Computed values

trigonal SrMg₅Sb₄ (P-3m1), partner: Mg(0001), face: (0 0 1) / a learned potential, on a structure that it relaxed and DFT didn't / work of adhesion to Mg(0001) by a learned potential, on a structure that it relaxed and DFT didn't: 0.62 J/m²